Calculated properties

adsorbate-free β-Ga2O3(010), C atom (bonded to 2 O and C, and to O of the surface) of intact adsorbed acetic acid, at a coverage of 0.73/nm² by r2SCAN+rVV10 (remark: the surface is metastable, as it has a lower form; at best metastable, as a reacted form is lower; a bond of the surface opens) -> C-O bond length (min) 1.35 Å, max. C-O bond distance 1.42 Å, r(C-C) 1.51 Å, C–O(surf) bond length 1.47 Å, z coordinate relative to the highest non-hydrogen atom of the slab without adsorbate 1.3 Å